Calculations on tetragonal Gd₂Li₂In in No. 127 with DFT-PBEsol yield a D_calc of 6.338 g/cm³, a mean distance to the closest neighbouring atom of 2.764 Å, a unit-cell parameter a of 6.941 Å, a unit-cell parameter c of 4.821 Å and a first-shell ⟨d⟩ at the Li site of 2.526 Å.

With r2SCAN+rVV10, we obtain for SnSTe in Pmna a D_calc of 5.115 g/cm³, a mean distance to the closest neighbouring atom of 2.710 Å, a unit-cell parameter a of 3.902 Å, a unit-cell edge length b of 6.655 Å and a unit-cell parameter c of 13.92 Å.

Measurements on In2Te3 (R-3m) find a = 4.27, c = 29.65 Å (tetradymite type, high-pressure phase). Measurements on In2Te3 (β, sphalerite, F-43m) find a density of 5.73 g/cm³. Calculations on Bi2Te3-type In₂Te₃ in No. 166 with r2SCAN+D3(BJ) yield a D_calc of 6.593 g/cm³, a mean distance to the closest neighbouring atom of 2.933 Å, a unit-cell parameter a of 4.270 Å, a unit-cell parameter c of 29.30 Å and a first-shell ⟨d⟩ at the Te site of 3.013 Å.

Calculations on cubic Li₃MgO in No. 221 with DFT-r2SCAN yield a D_calc of 1.469 g/cm³, a mean distance to the closest neighbouring atom of 2.221 Å, a unit-cell parameter a of 4.103 Å and a mean bond length between the Li site and its 2 nearest neighbours of 2.051 Å.